Calculated properties

surface reaction BO(ads) → B(ads) + O(ads) on Rh(111) by r2SCAN+rVV10//rev-vdW-DF2 (remark: the same calculation in rev-vdW-DF2 missed its lab check; the slab's lower magnetic state isn't used) => activation energy from the adsorbed reactant 2.20 eV